Computed values

When O interstitial in an amorphous In-Ga mixed oxide (In:Ga = 2:1 by moles of metal) (charge 0, as a peroxide ion, with O bonded to Ga at 1.98 Å, In at 2.26 Å, and O bonded to In at 2.22 Å, In at 2.24 Å) is calculated with DFT-r2SCAN (remark: a learned potential made the glass), the O-O bond length is 1.480 Å, the highest harmonic wavenumber of the defect's atoms, with the host held is 883 cm-1 and the mean Bader charge of that O is -0.73 e. We ran DFT-r2SCAN on molecular O2 at an interstitial site in a-InGaZnO4 generated with a cooling rate of 3 K/ps (charge -1, as a superoxide ion, with O bonded to Zn at 2.13 Å, In at 2.52 Å, and O bonded to In at 2.25 Å, In at 2.49 Å) (remark: a learned potential made the glass) and found that its O-O bond length is 1.317 Å, its highest harmonic wavenumber of the defect's atoms, with the host held is 1190 cm-1 and its mean Bader charge of that O is -0.41 e. When interstitial O2 in a-InGaZnO with In:Ga:Zn = 5:1:3 (charge 0, as a triplet O2 molecule, with O bonded to no metal, and O bonded to In at 2.59 Å) is calculated with DFT-r2SCAN (remark: a learned potential made the glass), the O-O bond length is 1.225 Å, the highest harmonic wavenumber of the defect's atoms, with the host held is 1431 cm-1 and the mean Bader charge of that O is -0.10 e. When O interstitial in an amorphous Ga-Zn mixed oxide (Ga:Zn = 5:1 by moles of metal) (charge 0, as a peroxide ion, with O bonded to Ga at 2.00 Å, Zn at 2.32 Å, and O bonded to Ga at 1.89 Å, Ga at 1.93 Å) is calculated with DFT-r2SCAN (remark: a learned potential made the glass), the O-O bond length is 1.489 Å, the highest harmonic wavenumber of the defect's atoms, with the host held is 857 cm-1 and the mean Bader charge of that O is -0.70 e. When (O2)_i in a-InGaO (In:Ga = 1:1) (charge 0, as a triplet O2 molecule, with O bonded to In at 2.43 Å, and O bonded to In at 2.42 Å) is calculated with DFT-r2SCAN (remark: a learned potential made the glass), the O-O bond length is 1.213 Å, the highest harmonic wavenumber of the defect's atoms, with the host held is 1490 cm-1 and the mean Bader charge of that O is -0.09 e. We ran DFT-r2SCAN on interstitial O in amorphous In-Zn oxide (In:Zn = 2:1) (charge 0, as a peroxide ion, with O bonded to In at 2.21 Å, In at 2.27 Å, In at 2.27 Å, and O bonded to In at 2.09 Å, In at 2.36 Å, In at 2.64 Å) (remark: a learned potential made the glass) and found that its O-O bond length is 1.489 Å, its highest harmonic wavenumber of the defect's atoms, with the host held is 846 cm-1 and its mean Bader charge of that O is -0.71 e. When (O2)_i in a-InZnO (In:Zn = 1:2) (charge -2, as a peroxide ion, with O bonded to Zn at 2.04 Å, Zn at 2.05 Å, Zn at 2.39 Å, and O bonded to In at 2.17 Å, In at 2.34 Å) is calculated with DFT-r2SCAN (remark: a learned potential made the glass; in a larger cell the conduction band may take its electrons), the O-O bond length is 1.483 Å, the highest harmonic wavenumber of the defect's atoms, with the host held is 878 cm-1 and the mean Bader charge of that O is -0.71 e. When interstitial O in amorphous Ga-Zn oxide (Ga:Zn = 1:1) (charge 0, as a peroxide ion, with O bonded to Ga at 1.98 Å, Zn at 2.15 Å, and O bonded to Ga at 1.92 Å, Zn at 1.98 Å, Zn at 2.15 Å) is calculated with DFT-r2SCAN (remark: a learned potential made the glass), the O-O bond length is 1.494 Å, the highest harmonic wavenumber of the defect's atoms, with the host held is 809 cm-1 and the mean Bader charge of that O is -0.73 e. When self-trapped holes (a peroxide at charge +2) in amorphous In-Ga oxide (In:Ga = 1:5) (charge +2, as a peroxide ion, with O bonded to Ga at 1.87 Å, Ga at 2.09 Å, and O bonded to Ga at 2.02 Å, Ga at 2.07 Å) is calculated with DFT-r2SCAN (remark: a learned potential made the glass), the O-O bond length is 1.470 Å, the highest harmonic wavenumber of the defect's atoms, with the host held is 907 cm-1 and the mean Bader charge of that O is -0.71 e. When interstitial O in amorphous In-Ga-Zn oxide (In:Ga:Zn = 2:3:1) (charge 0, as a peroxide ion, with O bonded to Ga at 2.06 Å, Ga at 2.24 Å, In at 2.28 Å, and O bonded to In at 2.19 Å, In at 2.45 Å) is calculated with DFT-r2SCAN (remark: a learned potential made the glass), the O-O bond length is 1.480 Å, the highest harmonic wavenumber of the defect's atoms, with the host held is 848 cm-1 and the mean Bader charge of that O is -0.70 e. We ran DFT-r2SCAN on an interstitial O2 molecule in amorphous In-Ga-Zn oxide (In:Ga:Zn = 3:1:1) (charge -2, as a peroxide ion, with O bonded to In at 2.21 Å, In at 2.30 Å, and O bonded to In at 2.17 Å, In at 2.28 Å) (remark: a learned potential made the glass; in a larger cell the conduction band may take its electrons) and found that its O-O bond length is 1.491 Å, its highest harmonic wavenumber of the defect's atoms, with the host held is 863 cm-1 and its mean Bader charge of that O is -0.70 e. When (O2)_i in a-InZnO (In:Zn = 1:1) (charge -2, as a peroxide ion, with O bonded to Zn at 2.10 Å, In at 2.24 Å, Zn at 2.37 Å, and O bonded to Zn at 2.08 Å, In at 2.28 Å, Zn at 2.30 Å) is calculated with DFT-r2SCAN (remark: a learned potential made the glass; in a larger cell the conduction band may take its electrons), the O-O bond length is 1.489 Å, the highest harmonic wavenumber of the defect's atoms, with the host held is 824 cm-1 and the mean Bader charge of that O is -0.72 e.